Computed values

Within r²SCAN+rVV10, the reaction H* + H* → H2(g) (recombinative desorption) at a threefold atom at the trench's edge and the dimer atom that it bears (In-H and As-H) on otherwise clean InAs(001)-β2(2×4) surface (2.96 nm² supercell) is found to have a H-H distance at the transition state (a bond that the reaction forms) of 1.20 Å, a In-H distance at the transition state (a bond that the reaction breaks) of 1.90 Å, a As-H distance at the transition state (a bond that the reaction breaks) of 1.75 Å and a lower bound on the transition state's imaginary frequency of 1319 cm-1.